Crystal	Space group	System	Method	Net spin on the atom (in its Voronoi cell) [electrons]
monoclinic hafnium dioxide	P2$_1$/c	Ba atom occupying a Hf lattice site next to a Nb atom occupying a Hf lattice site, charge -2, spin 1/2, about C1 symmetry, nucleus: O with 1 Hf at 1.99 Å, 1 Nb at 1.99 Å and 1 Ba at 2.55 Å, 1.99 Å from the atom with the most spin	r²SCAN on HSE06 geometries	0.044